[SOGGA11] V2CrMn (Fm-3m): V/N = 12.8 Å³/atom